First-principles data

According to r2SCAN+rVV10, TiO2 (rutile phase, 8-f.u. supercell, 1 Ti replaced with Zr) (monoclinic Cm structure, constrained to the SnO2 lattice in the (110) film plane) (remark: not checked against measurements; functionals give different space groups; for one orientation of the dopants) has a strain energy referenced to the fully relaxed, stress-free cell of 184.1 meV per formula unit, an average biaxial stress (+ tensile, − compressive) of 13.8 GPa, an in-plane lattice-mismatch strain via basal parameter a (negative if compressive) of 2.63 % and an in-plane epitaxial strain applied through c (positive for tension) of 6.98 %. According to r2SCAN with HSE06 band edges, gold on the zinc site (Au_Zn) in ordered inverse spinel zinc orthostannate [P4_122] (Wyckoff position 4c, coordinated by 4 O at an average distance of 1.99 Å, most favourable growth conditions, Δμ_Au = 0 eV and Δμ_Zn = -2.18 eV relative to the elemental phases) (remark: a lower state may be missing; an unsure finite-size correction; not checked against measurements) has an E_f(q = +3, EF = E_VBM) of 1.24 eV. At the r2SCAN meta-GGA level, an In atom (bonded to 5 O at 2.02 to 2.38 Å) in InGaZnO4 (amorphous, low density, 4.75 g/cm³) (sample 3, generated by quenching, no defect introduced) (remark: such values missed their lab check, which had only other elements; a learned potential made the glass) shows a ¹¹⁵In NMR quadrupolar coupling parameter C_Q of -366 MHz and a quadrupolar asymmetry parameter ηQ of 0.26. According to rev-vdW-DF2, an adatom of S on the S face on free-standing monolayer WSSe (Janus 2H) (remark: such values missed their lab check) has a (−1/0) thermodynamic transition level above the valence band edge of 2.05 eV, a (−1/0) thermodynamic transition level below the conduction band edge of -0.30 eV and an ε(0/-1) vs. vacuum of -3.59 eV. According to B2GP-PLYP-D3(BJ)//ωB97X-D3(BJ), gaseous Mo(CO)3(PMe3) (name: tricarbonyl(trimethylphosphine)molybdenum) (remark: not checked against measurements) has a VIE of 7.58 eV, an adiabatic ionization energy (AIE) of 7.22 eV, a vertical electron affinity of 0.95 eV, an adiabatic electron affinity Eea of 1.09 eV and a vertical detachment energy of the anion of 1.19 eV. At the DFT-LDA level, rocksalt MgO with 1 Mg replaced by Be in a supercell of 16 formula units ((111) film at -2% biaxial strain, space group Cm, pseudocubic axes a ≤ b ≤ c) (remark: not checked against measurements; includes local shifts around the defects) shows an average Mg polar off-centering along a of 0.013 Å, an average polar shift of Mg in the b direction of 0.013 Å, an average polar displacement of Mg along c of 0.014 Å and a polarization P from ionic displacements and formal charges of 9.5 μC/cm2. At the r2SCAN with semicore states level, an In atom (bonded to 6 O at 2.12 to 2.40 Å) in amorphous In-Zn mixed oxide with a molar In-to-Zn ratio of 1:3 (sample 1, generated by quenching, no defect introduced) (remark: such values missed their lab check, which had only other elements; a learned potential made the glass) shows a ¹¹⁵In NMR quadrupolar coupling parameter C_Q of -244 MHz. At the RPBE//rev-vdW-DF2 level, cyclo[CCHCHCHCH] adsorbed on N-terminated ε-TaN(10-11) (remark: the same calculation in rev-vdW-DF2 missed its lab check) shows a formation energy relative to CH4(g) and H2(g) of 5.55 eV. At the a collision-limit estimate on PBE0-D3(BJ) level, the gas-phase reaction TaCl4(OAc) → TaCl4 + OAc (remark: not checked against measurements) shows a log10 of an upper bound on the high-pressure rate constant in s⁻¹ at 200 °C of -23.4, a log10 of an upper bound on the high-pressure rate constant in s⁻¹ at 300 °C of -15.8 and a log10 of an upper bound on the high-pressure rate constant in s⁻¹ at 400 °C of -10.6. According to transition-state theory with Eckart tunneling on PW6B95-D3(BJ)//ωB97X-D3(BJ), the gas-phase reaction HfCl4 + Si(OOH)(OSiH3)3 → Hf(OOSi(OSiH3)3)Cl3 + HCl (second reactant: a molecular model of a hydroperoxide; surface modeled: silica) (remark: not checked against measurements; another of the model's groups binds in the highest saddle, which may lie too low; overstated, as the saddle lies below the reactants) has a log10 of the bimolecular rate constant in cm³/(molecule·s) at 100 °C (high-pressure limit) of -12.5, a log10 of the bimolecular rate constant in cm³/(molecule·s) at 200 °C (high-pressure limit) of -13.3, a log10 of the bimolecular rate constant in cm³/(molecule·s) at 300 °C (high-pressure limit) of -13.8 and a log10 of the bimolecular rate constant in cm³/(molecule·s) at 400 °C (high-pressure limit) of -14.2. According to HISS, a vacant oxygen site complexed with a vacant oxygen site (Va_O–Va_O) in β-gallium oxide (first O site 3-coordinate by Ga, mean 1.91 Å, second O site 3-coordinate by Ga, mean 1.87 Å, spin-only moments 1 μB (charge +1) and 0 μB (charge 0), charge 0 in a higher-lying local minimum) (remark: one charge is never the lowest (negative U); the host also self-traps holes; such values missed their lab check) has an Eem^vert (h⁺ capture, initial q = 0) of 2.27 eV and a vertical photoionisation energy for hole release from charge state +1 of 5.31 eV. At the r2SCAN+rVV10 level, AlMe2Cl adsorbed on bare Ta(110) (coverage 0.81 per nm², intact) (remark: at best metastable, as a reacted form is lower in r2SCAN+rVV10) shows an E_def,surf of 0.37 eV, a deformation energy of the adsorbate of 1.69 eV, an interaction term of the adsorption energy, with adsorbate and surface in their deformed geometries of -4.44 eV and a nonlocal vdW term of the adsorption energy of -0.46 eV. At the r2SCAN + Landauer transport level, H at the Σ11 (113)[1-10] STGB in fcc Rh (interstitially segregated, 1.19 solute atoms per square nanometre) (remark: this method missed its lab check on pure metals' clean boundaries; may not be converged) shows a change in specific resistance relative to the clean grain boundary of 0.004 fΩ m², a specific resistance of 0.198 fΩ m², an average probability of electron reflection of 31.9 % and an areal Landauer conductance of 1.608 ×10¹⁵ S/m². According to scalar-relativistic PBE0, an isolated pair of neutral He and I atoms (lowest electronic state found, relative to the separate atoms) (remark: not checked against measurements) has an interatomic potential at 0.35 Å of 641.4 eV, an interatomic potential at 0.4 Å of 461.5 eV, an interatomic potential at 0.45 Å of 343.6 eV, an interatomic potential at 0.5 Å of 262.4 eV, an interatomic potential at 0.6 Å of 159.9 eV and an interatomic potential at 0.7 Å of 99.50 eV. According to PBEsol (partly with r2SCAN force constants) + T-matrix and Boltzmann transport, Zr on Si's site in 3C-SiC [F-43m] (neutral, 1e20 defects/cm³) (remark: the same calculation in r2SCAN missed its lab check; may not be converged in the phonon mesh; from a small supercell, whose images affect the defect strongly) has a loss of lattice thermal conductivity (LTC) at 300 K of 60 % and a defect-induced thermal resistivity at 300 K of 3.1 m K/kW. At the B2GP-PLYP-D3(BJ)//ωB97X-D3(BJ) level, the gas-phase dissociative ionization e⁻ + SiPh(OMe) → Si(OMe)⁺ + Ph + 2 e⁻ (remark: not checked against measurements) shows a thermochemical reaction threshold ΔE(0 K) of 9.87 eV.